Computed values

unsupported 3-cation-layer HfO2 (101) slab cleaved from the monoclinic P21/c phase, before adsorption
functional: LDA on r²SCAN+rVV10 geometries
remark: not checked against measurements; the film left that phase as it relaxed, and what it became depends on the search
excess energy per surface area (mean of both faces, relative to the crystal): 1.774 J/m²
energy relative to the bulk monoclinic (P21/c) phase: 1506.9 meV per cation
magnitude of the difference between its faces' vacuum levels: 0.00 eV

gaseous AlCl(NCO), name: chloro(isocyanato)aluminium
functional: ωB97M-V//ωB97X-D3(BJ)
remark: not checked against measurements
vertical ionization energy: 8.62 eV
adiabatic ionization energy: 7.58 eV
vertical electron affinity: 1.87 eV
adiabatic electron affinity: 2.44 eV
anion vertical detachment energy: 2.96 eV

hexagonal LuNiPb (P-62m, hexagonal), r2SCAN-relaxed structure
functional: HSE06 + Boltzmann transport with a constant relaxation time
remark: the same calculation in r2SCAN missed its lab check on Hall coefficients for a constant mean free path; so anisotropic that a polycrystal's value can lie far from the mean
ordinary weak-field Hall coefficient at 295 K (negative if electron-like) (field along a): 1.38 ×10⁻¹⁰ m³/C
ordinary weak-field Hall coefficient at 295 K (negative if electron-like) (field along c): 43.2 ×10⁻¹⁰ m³/C
ordinary weak-field Hall coefficient at 295 K (negative if electron-like) (averaged over directions): 15.3 ×10⁻¹⁰ m³/C

nitrogen-doped polar orthorhombic HfO2 (space group Pca2_1), N on 3.12% of anion sites, compensating V_O on 1.56% of O sites, zero stress, Hf32O61N2 supercell, homogeneous switching with the polar and spacer layers exchanging roles
functional: HSE06 on r²SCAN+rVV10 geometries
remark: not checked against measurements; may be too low, as this method's own top may lie elsewhere; another path to the same state is lower
switching barrier: 73.6 meV per formula unit

α-cristobalite SiO2(101) with 4.9 single silanols per nm², etch step (*NH)(*O)2SiF + HCl(g) → (*O)2SiClF···*NH2 (HCl adding across the Si-N back bond; NH in place of one of the site's O neighbours), 1.63 nm² cell
functional: rev-vdW-DF2//r²SCAN+rVV10
remark: r2SCAN+rVV10 missed its lab check on barriers
activation barrier (from the adsorbed state): 0.70 eV
transition-state energy (relative to the separated reactants): 0.38 eV
reverse barrier: 0.09 eV

gaseous Re(O)H, name: hydridooxorhenium
functional: ωB97X-D3(BJ)
remark: a ground state's spin is unsure
Re-O distance: 1.654 Å
Re-H distance: 1.677 Å
H-Re-O angle: 116 degrees

orthorhombic titanium monosilicide(111) (Pnma, orthorhombic), outer planes as cut: Si/Ti/Si/Ti at depths of 0.0/0.6/0.8/1.0 Å, axes: 6.5 × 3.6 × 5.0 Å
functional: r²SCAN+rVV10//rev-vdW-DF2
remark: not checked against measurements
work function: 4.50 eV

isolated system of one neutral carbon atom and one neutral ruthenium atom, lowest state found, referenced to the free atoms
functional: scalar-relativistic MP2
remark: not checked against measurements
interaction energy (0.45 Å apart): 735.9 eV
interaction energy (0.5 Å apart): 544.9 eV
interaction energy (0.6 Å apart): 309.8 eV
interaction energy (0.7 Å apart): 175.6 eV
interaction energy (0.8 Å apart): 95.57 eV
interaction energy (0.9 Å apart): 49.90 eV

aqueous cleavage of the Si-O bond of Si(CH3)3-OSi(OH)3 (a cluster model of a silylated oxide or low-k film) by H2SO4, extra explicit H2O: 3, etchant: 1 mol/L, preassociated, pathway: direct, no adduct
functional: B3LYP-D4/C-PCM
remark: this method missed its lab check
Gibbs energy rise at 25 °C (between the two points that set ωB97M-V's barrier): 102.9 kJ/mol

O vacancy occupied by two H in amorphous Ga2O3
functional: DD-PBE0
remark: a learned potential made the glass; not checked against measurements
standard deviation over sites of the reaction energy per H of filling the vacancy from H2 gas (charge 0 when empty and 0 when filled, Fermi level at the conduction band minimum): 0.08 eV
standard deviation over sites of the reaction energy per H of filling the vacancy from H2 gas (charge +2 when empty and 0 when filled, Fermi level at the conduction band minimum): 0.39 eV

Al/Rh-terminated (110) face of RhAl with one iodine atom substituted at a top-layer aluminum site, relaxed I position: off-site
functional: rev-vdW-DF2
height of I above the clean surface's top atoms: 1.19 Å
displacement of I from the lattice site: 1.19 Å
distance from I to the nearest Rh: 2.88 Å
distance from I to the nearest Al: 3.25 Å
Bader charge of I: -0.14 e
largest displacement of a host atom: 0.11 Å

isolated system of one neutral calcium atom and one neutral strontium atom, energies in the center-of-mass system, collision at zero impact parameter, lowest state found
functional: scalar-relativistic r²SCAN
remark: not checked against measurements
distance of closest approach (at 1 eV): 2.771 Å
distance of closest approach (at 3 eV): 2.207 Å
distance of closest approach (at 10 eV): 1.780 Å
distance of closest approach (at 30 eV): 1.437 Å
distance of closest approach (at 100 eV): 1.091 Å
distance of closest approach (at 300 eV): 0.817 Å

subsurface interstitial P under the Ni-terminated δ-Ni2Si(100) surface, axes b < a < c, 1.9 P atoms/nm², most stable site up to 2.15 Å deep
functional: rev-vdW-DF2
remark: a host atom moved far off its site
height of P above the clean surface's top atoms: -1.51 Å
distance from P to the nearest Ni: 2.23 Å
distance from P to the nearest Si: 2.37 Å
Bader charge of P: -0.34 e

amorphous oxide of In and Zn in the atomic ratio 1:3, O atom (bonded to 1 In and 3 Zn; to 4 Zn without the defect; 3.23 Å from the defect) at an O vacancy holding two H (charge +2; as one H on metal and a hydroxyl; the missing O was bonded to 1 In and 3 Zn; nearest metals Zn at 1.9 Å, Zn at 1.9 Å, In at 2.4 Å, Zn at 2.5 Å and Zn at 3.0 Å)
functional: LAK on r²SCAN geometries
remark: such values missed their lab check; a learned potential made the glass
quadrupole coupling C_Q of ¹⁷O: -2.05 MHz

an isolated pair of neutral Ni and Tl atoms, lowest electronic state found, the interaction energy over the bare nuclei's repulsion
functional: scalar-relativistic r²SCAN
remark: not checked against measurements
screening function (0.8 Å apart): 0.0117
screening function (0.9 Å apart): 0.00810

gadolinium substituted on the hafnium site at the 180° domain wall on (100) in ferroelectric Pca2_1 Hf0.5Zr0.5O2, with the tetragonal pattern reversed and the polar layers in register, cations ordered in planes that alternate along c, charge -1, defect at (0, 0, 0) of the non-polar parent's cell, one defect per 51 Å² of wall, wall moving with oxygen crossing the cation plane
functional: HSE06 on r²SCAN+rVV10 geometries
remark: not checked against measurements
barrier for the same area of wall without the defect: 0.106 eV

gas-phase reaction [GaH2(SH)]2 → 2 GaH2(SH)
functional: a collision-limit estimate on PBE0-D3(BJ)
remark: not checked against measurements
log10 of an upper bound on the high-pressure rate constant in s⁻¹ (200 °C): 4.7
log10 of an upper bound on the high-pressure rate constant in s⁻¹ (300 °C): 7.1
log10 of an upper bound on the high-pressure rate constant in s⁻¹ (400 °C): 8.8

gas-phase dissociative attachment (e + Co(CO)2(NO)(PH3) → NO + Co(CO)2(PH3)⁻)
functional: B2GP-PLYP-D3(BJ)//ωB97X-D3(BJ)
remark: not checked against measurements; the double hybrid and the other functionals disagree
thermochemical threshold energy at 0 K: -2.46 eV

gas-phase DEA reaction AlH3(AsH3) + e⁻ → AlH2(AsH3)⁻ + H
functional: r²SCAN-D4//ωB97X-D3(BJ)
remark: not checked against measurements
thermochemical threshold energy at 0 K: 2.52 eV

Si4O5N2 on (001)-oriented Si, Si dangling bond (backed by three Si, a centre of the Pb family) near the interface, 0.9 angstroms inside the silicon from interface 1
functional: HSE06
remark: one site in one model; this method missed its lab check
isotropic Si-29 hyperfine coupling of the atom with the most spin (charge state 0): -100.7 MHz

single Rh atom adsorbed on graphene
functional: rev-vdW-DF2
remark: the same calculation in r2SCAN+rVV10 missed its lab check on metal adatoms
adsorption energy from the free atom (negative if bound): -1.892 eV

the reaction Ru(dmpd)* + O* → Ru* + CH3C(CH2)CHC(CH3)CH2O* on Ru(10-11), dmpd: 2,4-dimethylpentadienyl
functional: rev-vdW-DF2
remark: this method puts whole depositions too far uphill
reaction energy (each species adsorbed separately): 1.10 eV

*SiICH3 → *CH3 + *SiI on the Si-terminated (112) facet of tetragonal-phase WSi2
functional: r²SCAN+rVV10//rev-vdW-DF2
remark: not checked against measurements
reaction energy (each species adsorbed separately): -0.22 eV

reaction AlH(N(CH3)2)* → AlH* + N(CH3)2* on Al-terminated γ-TiAl(110)
functional: harmonic transition-state theory on r²SCAN+rVV10//rev-vdW-DF2
remark: the same calculation in rev-vdW-DF2 missed its lab check on barriers; the slab's lower magnetic state isn't used
log10 of the forward rate constant in s⁻¹ (200 °C): 4.6
log10 of the forward rate constant in s⁻¹ (300 °C): 6.2
log10 of the forward rate constant in s⁻¹ (400 °C): 7.2
log10 of the backward rate constant in s⁻¹ (300 °C, per site at unit coverages): 8.2

gas-phase dissociative electron attachment e⁻ + ZnMe(OMe) → Zn(OMe)⁻ + CH3
functional: CCSD(T)//ωB97X-D3(BJ)
remark: not checked against measurements
thermochemical threshold energy at 0 K: 1.61 eV

aqueous conversion of [NbO(H3SiO4)(OH)3(H2O)]⁻ (distorted octahedral, singlet, ligand bound by 1 O, protonated at O ×3) to [NbO(H2SiO4)(OH)2(H2O)]⁻ (octahedral, singlet, ligand bound by 2 O, protonated at O ×2), balanced by liquid water; ligand, in any protonation state: silicate
functional: r²SCAN-D4/SMD//B3LYP-D4 with no outer waters
remark: not checked against measurements
standard Gibbs energy change at 25 °C: 16.1 kJ/mol

polar orthorhombic (Pca21) HfO2 with In on 3.12% of the cation sites and Ta on 3.12% of the cation sites, stress-free, one quasi-random Hf30InTaO64 cell, single domain, axis 1 the long one and 3 along the polarization as counted from fluorite
functional: r²SCAN+rVV10
remark: not checked against measurements
piezoelectric constant e33: -1.40 C/m²
piezoelectric constant e31: -1.69 C/m²
piezoelectric constant e32: -1.45 C/m²
piezoelectric constant e15: -0.24 C/m²
piezoelectric constant e24: 0.63 C/m²

amorphous InGaZnO_x (In/Ga/Zn molar ratio 2/1/1), O atom (bonded to 3 In; 3.53 Å from the defect) at an O vacancy holding two H (charge 0; as two H on metals; the missing O was bonded to 3 In and 1 Zn; nearest metals In at 2.0 Å, In at 2.2 Å, In at 2.3 Å, Zn at 3.1 Å and Ga at 3.6 Å)
functional: LAK on r²SCAN geometries
remark: such values missed their lab check; a learned potential made the glass
quadrupole coupling C_Q of ¹⁷O: 2.96 MHz

an O vacancy near the interface of amorphous SiO2 on β-Ga2O3(-201), 1.4 Å into the amorphous SiO2 from interface 1, at a site bonded to 2 Si
functional: HSE06
remark: one site in one model
net spin moment (charge state 0): 0.00 μB
shortest distance across the vacancy, Si-Si (charge state 0): 5.46 Å

unsupported 8-cation-layer Hf0.5Zr0.5O2 (-101) slab cleaved from the monoclinic P21/c phase, Hf and Zr ordered in alternating planes, 1 × (O → 2 Cl) per face per 35 Å² surface cell
functional: one-shot HSE06 on r²SCAN+rVV10 orbitals and geometries
remark: not checked against measurements
surface energy (mean of both faces, relative to the crystal and free HCl and H2O at 0 K): 0.42 J/m2
energy relative to the bulk monoclinic (P21/c) phase and free HCl and H2O at 0 K: 114.2 meV per cation
energy change from the bare film (per O replaced by 2 Cl, taking up HCl and giving off H2O, negative if favorable): -2.179 eV
change in ionisation energy from the bare film (from the bulk band edge, mean of both faces): 2.28 eV

gas-phase dissociative electron attachment e⁻ + InMeF → InMe + F⁻
functional: r²SCAN-D4//ωB97X-D3(BJ)
remark: not checked against measurements
thermochemical threshold energy at 0 K: 0.58 eV

cubic ruthenium monoaluminide (Pm-3m, cubic), [100] compression with full transverse and shear relaxation
functional: PBEsol
true compressive stress (at 0.8% compressive strain): 1.88 GPa
true compressive stress (at 2% compressive strain): 4.87 GPa
true compressive stress (at 4% compressive strain): 10.4 GPa
true compressive stress (at 6% compressive strain): 17.1 GPa
true compressive stress (at 8% compressive strain): 25.2 GPa
true compressive stress (at 10% compressive strain): 34.7 GPa